Computed values

Calculations on the W_C defect in 3C-SiC (charge state +2, off-center W, free-carrier scattering neglected, defect concentration 1×10²⁰ cm⁻³) with PBEsol (partly with r2SCAN force constants) + T-matrix and Boltzmann transport (remark: the same calculation in r2SCAN missed its lab check on dopants that give free carriers; the defect's scattering is probably a little low; may not be converged in the phonon mesh; from a small supercell, whose images affect the defect strongly) yield a kL (T = 300 K, boundary scattering length 20 nm) of 25.2 W/(m K), a kL (T = 300 K, boundary scattering length 100 nm) of 46.8 W/(m K) and a kL (T = 300 K, boundary scattering length 1000 nm) of 65.1 W/(m K).